Calculated properties

## non-crystalline In-Zn oxide of metal composition In:Zn = 1:2, Zn atom (bonded to 4 O; 3.79 Å from the defect) at interstitial H (charge -1; as H on metal; nearest metals Zn at 1.8 Å, In at 2.0 Å, Zn at 2.8 Å, Zn at 3.0 Å and In at 3.0 Å)
DFT-r2SCAN results
remark: not checked against measurements; a learned potential made the glass; usually not the lowest form at this charge; without the cell's charged background, about 0.2 eV higher per unit of positive charge; with the core hole its sign may differ
initial-state Zn 1s binding-energy shift (relative to its element's mean in the defect-free film): -0.04 eV
initial-state Zn 1s binding-energy shift (relative to the same atom without the defect): -0.12 eV

## non-crystalline In-Zn oxide of metal composition In:Zn = 1:5, Zn atom (bonded to 4 O; 2.76 Å from the defect) at interstitial H (charge +1; as a hydroxyl; nearest metals Zn at 2.3 Å, Zn at 2.4 Å, Zn at 2.8 Å, Zn at 2.8 Å and Zn at 2.8 Å)
DFT-r2SCAN results
remark: not checked against measurements; a learned potential made the glass; without the cell's charged background, about 0.2 eV higher per unit of positive charge; with the core hole its sign may differ
initial-state Zn 1s binding-energy shift (relative to its element's mean in the defect-free film): 0.01 eV
initial-state Zn 1s binding-energy shift (relative to the same atom without the defect): 0.18 eV

## amorphous In-Ga-Zn oxide (In:Ga:Zn = 1:2:1), Zn atom (bonded to 4 O; 3.48 Å from the defect) at interstitial H (charge -1; as H on metal; nearest metals Zn at 1.6 Å, Zn at 1.8 Å, Zn at 2.9 Å, In at 3.3 Å and Ga at 3.5 Å)
DFT-r2SCAN results
remark: not checked against measurements; a learned potential made the glass; usually not the lowest form at this charge; includes a lasting rearrangement of the glass; without the cell's charged background, about 0.2 eV higher per unit of positive charge; with the core hole its sign may differ
initial-state Zn 1s binding-energy shift (relative to its element's mean in the defect-free film): 0.25 eV
initial-state Zn 1s binding-energy shift (relative to the same atom without the defect): -0.09 eV

## InGaZnO4 with an amorphous structure, Zn atom (bonded to 4 O; 3.96 Å from the defect) at an O vacancy with one H 2.2 Å away (charge -1; as H on metal; the missing O was bonded to 1 Ga and 2 Zn; the metals nearest to the vacant site are Zn at 1.6 Å, Ga at 1.7 Å, Zn at 1.7 Å, Zn at 2.7 Å and Zn at 3.3 Å)
DFT-r2SCAN results
remark: not checked against measurements; a learned potential made the glass; it may ionize in a larger cell; metals trap two of the electrons, and in HSE06 such forms are almost never as stable as charge +1; without the cell's charged background, about 0.2 eV higher per unit of positive charge; with the core hole its sign may differ
initial-state Zn 1s binding-energy shift (relative to its element's mean in the defect-free film): -0.48 eV
initial-state Zn 1s binding-energy shift (relative to the same atom without the defect): -0.12 eV

## non-crystalline Ga-Zn oxide of metal composition Ga:Zn = 1:1, Zn atom (with a share of the trapped electrons; neighbours O at 1.92, 1.99 and 2.00 Å; nearest metal Zn at 2.55 Å; 1.64 Å from the defect) at an O vacancy (charge 0; the missing O was bonded to 1 Ga and 3 Zn; nearest metals Zn at 1.6 Å, Zn at 1.6 Å, Zn at 1.9 Å, Ga at 2.2 Å and Ga at 3.2 Å)
DFT-r2SCAN results
remark: not checked against measurements; a learned potential made the glass; with the core hole its sign may differ
initial-state Zn 1s binding-energy shift (relative to its element's mean in the defect-free film): 0.78 eV
initial-state Zn 1s binding-energy shift (relative to the same atom without the defect): 0.74 eV

## non-crystalline Ga-Zn oxide of metal composition Ga:Zn = 2:1, Zn atom (bonded to 4 O; 3.21 Å from the defect) at an O vacancy holding two H (charge +2; as one H on metal and a hydroxyl; the missing O was bonded to 2 Ga and 1 Zn; nearest metals Ga at 1.8 Å, Ga at 1.9 Å, Zn at 3.2 Å, Ga at 3.4 Å and Ga at 3.5 Å)
DFT-r2SCAN results
remark: not checked against measurements; a learned potential made the glass; without the cell's charged background, about 0.2 eV higher per unit of positive charge; with the core hole its sign may differ
initial-state Zn 1s binding-energy shift (relative to its element's mean in the defect-free film): -0.25 eV
initial-state Zn 1s binding-energy shift (relative to the same atom without the defect): 0.61 eV

## amorphous Ga-Zn oxide (Ga:Zn = 1:2), Zn atom (bonded to 4 O; 2.17 Å from the defect) at an O vacancy (charge +2; the missing O was bonded to 1 Ga and 2 Zn; nearest metals Zn at 2.0 Å, Ga at 2.0 Å, Zn at 2.2 Å, Ga at 3.2 Å and Zn at 3.2 Å)
DFT-r2SCAN results
remark: not checked against measurements; a learned potential made the glass; includes a lasting rearrangement of the glass; without the cell's charged background, about 0.2 eV higher per unit of positive charge; with the core hole its sign may differ
initial-state Zn 1s binding-energy shift (relative to its element's mean in the defect-free film): -0.01 eV
initial-state Zn 1s binding-energy shift (relative to the same atom without the defect): 0.04 eV

## In-Ga-Zn oxide (amorphous, 1:1:4 metal atomic ratio), Zn atom (bonded to 4 O; 3.22 Å from the defect) at an O vacancy holding one H (charge -1; as H on metal; the missing O was bonded to 1 Ga and 2 Zn; nearest metals Ga at 1.6 Å, Zn at 1.7 Å, Zn at 2.3 Å, Zn at 3.1 Å and Zn at 3.2 Å)
DFT-r2SCAN results
remark: not checked against measurements; a learned potential made the glass; metals trap two of the electrons, and in HSE06 such forms are almost never as stable as charge +1; without the cell's charged background, about 0.2 eV higher per unit of positive charge; with the core hole its sign may differ
initial-state Zn 1s binding-energy shift (relative to its element's mean in the defect-free film): 0.24 eV
initial-state Zn 1s binding-energy shift (relative to the same atom without the defect): 0.03 eV

## non-crystalline Ga-Zn oxide of metal composition Ga:Zn = 1:5, Zn atom (bonded to 4 O; to 5 O without the defect; 3.90 Å from the defect) at interstitial H (charge -1; as a hydroxyl; nearest metals Zn at 2.3 Å, Zn at 2.4 Å, Zn at 2.5 Å, Ga at 2.5 Å and Zn at 2.7 Å)
DFT-r2SCAN results
remark: not checked against measurements; a learned potential made the glass; metals trap two of the electrons, and in HSE06 such forms are almost never as stable as charge +1; includes a lasting rearrangement of the glass; without the cell's charged background, about 0.2 eV higher per unit of positive charge; with the core hole its sign may differ
initial-state Zn 1s binding-energy shift (relative to its element's mean in the defect-free film): 0.61 eV
initial-state Zn 1s binding-energy shift (relative to the same atom without the defect): 0.60 eV

## In-Ga-Zn oxide (amorphous, 3:1:2 metal atomic ratio), Zn atom (bonded to 4 O; 2.20 Å from the defect) at an O vacancy (charge +2; the missing O was bonded to 1 In, 2 Ga and 1 Zn; nearest metals Zn at 2.2 Å, Ga at 2.3 Å, Ga at 2.4 Å, In at 2.5 Å and Zn at 3.4 Å)
DFT-r2SCAN results
remark: not checked against measurements; a learned potential made the glass; without the cell's charged background, about 0.2 eV higher per unit of positive charge; with the core hole its sign may differ
initial-state Zn 1s binding-energy shift (relative to its element's mean in the defect-free film): 0.47 eV
initial-state Zn 1s binding-energy shift (relative to the same atom without the defect): 0.32 eV

## non-crystalline In-Zn oxide of metal composition In:Zn = 1:1, Zn atom (bonded to 5 O and 1 H; to 5 O without the defect; 2.13 Å from the defect) at interstitial H (charge -1; as H on metal; nearest metals Zn at 1.7 Å, Zn at 1.7 Å, Zn at 2.1 Å, In at 3.4 Å and Zn at 3.5 Å)
DFT-r2SCAN results
remark: not checked against measurements; a learned potential made the glass; usually not the lowest form at this charge; includes a lasting rearrangement of the glass; without the cell's charged background, about 0.2 eV higher per unit of positive charge; with the core hole its sign may differ
initial-state Zn 1s binding-energy shift (relative to its element's mean in the defect-free film): -0.10 eV
initial-state Zn 1s binding-energy shift (relative to the same atom without the defect): -0.02 eV

## In-Ga-Zn oxide (amorphous, 1:3:6 metal atomic ratio), Zn atom (bonded to 4 O; to 5 O without the defect; 2.49 Å from the defect) at an O vacancy holding two H (charge +2; as one H on metal and a hydroxyl; the missing O was bonded to 3 In and 1 Zn; nearest metals In at 2.2 Å, In at 2.4 Å, Zn at 2.5 Å, In at 3.1 Å and In at 3.2 Å)
DFT-r2SCAN results
remark: not checked against measurements; a learned potential made the glass; without the cell's charged background, about 0.2 eV higher per unit of positive charge; with the core hole its sign may differ
initial-state Zn 1s binding-energy shift (relative to its element's mean in the defect-free film): 0.45 eV
initial-state Zn 1s binding-energy shift (relative to the same atom without the defect): 0.24 eV

## non-crystalline In-Zn oxide of metal composition In:Zn = 1:3, Zn atom (bonded to 4 O; 3.71 Å from the defect) at an O vacancy (charge +2; the missing O was bonded to 1 In and 3 Zn; nearest metals Zn at 2.4 Å, In at 2.4 Å, Zn at 2.5 Å, Zn at 2.7 Å and Zn at 2.9 Å)
DFT-r2SCAN results
remark: not checked against measurements; a learned potential made the glass; without the cell's charged background, about 0.2 eV higher per unit of positive charge; with the core hole its sign may differ
initial-state Zn 1s binding-energy shift (relative to its element's mean in the defect-free film): -0.20 eV
initial-state Zn 1s binding-energy shift (relative to the same atom without the defect): 0.12 eV

## In-Ga-Zn oxide (amorphous, 1:1:2 metal atomic ratio), Zn atom (bonded to 4 O; 3.42 Å from the defect) at interstitial H (charge -1; as H on metal; nearest metals Zn at 1.7 Å, Ga at 1.7 Å, Zn at 2.6 Å, Ga at 3.2 Å and In at 3.3 Å)
DFT-r2SCAN results
remark: not checked against measurements; a learned potential made the glass; usually not the lowest form at this charge; includes a lasting rearrangement of the glass; without the cell's charged background, about 0.2 eV higher per unit of positive charge; with the core hole its sign may differ
initial-state Zn 1s binding-energy shift (relative to its element's mean in the defect-free film): -0.52 eV
initial-state Zn 1s binding-energy shift (relative to the same atom without the defect): -0.08 eV

## non-crystalline In-Zn oxide of metal composition In:Zn = 2:1, Zn atom (bonded to 4 O; 3.51 Å from the defect) at an O vacancy holding one H (charge -1; as H on metal; the missing O was bonded to 2 In and 2 Zn; nearest metals Zn at 1.8 Å, In at 1.8 Å, Zn at 2.3 Å, In at 2.3 Å and Zn at 3.3 Å)
DFT-r2SCAN results
remark: not checked against measurements; a learned potential made the glass; the structure isn't a minimum in HSE06; it may ionize in a larger cell; metals trap two of the electrons, and in HSE06 such forms are almost never as stable as charge +1; without the cell's charged background, about 0.2 eV higher per unit of positive charge; with the core hole its sign may differ
initial-state Zn 1s binding-energy shift (relative to its element's mean in the defect-free film): 0.19 eV
initial-state Zn 1s binding-energy shift (relative to the same atom without the defect): 0.28 eV

## amorphous In-Ga-Zn oxide (In:Ga:Zn = 3:1:1), Zn atom (bonded to 4 O; 2.42 Å from the defect) at an O vacancy with one H 2.7 Å away (charge -1; as H on metal; the missing O was bonded to 2 In and 1 Ga; the metals nearest to the vacant site are In at 1.5 Å, Ga at 1.7 Å, In at 2.9 Å, Zn at 3.2 Å and In at 3.3 Å)
DFT-r2SCAN results
remark: not checked against measurements; a learned potential made the glass; metals trap two of the electrons, and in HSE06 such forms are almost never as stable as charge +1; includes a lasting rearrangement of the glass; without the cell's charged background, about 0.2 eV higher per unit of positive charge; with the core hole its sign may differ
initial-state Zn 1s binding-energy shift (relative to its element's mean in the defect-free film): -0.28 eV
initial-state Zn 1s binding-energy shift (relative to the same atom without the defect): 0.20 eV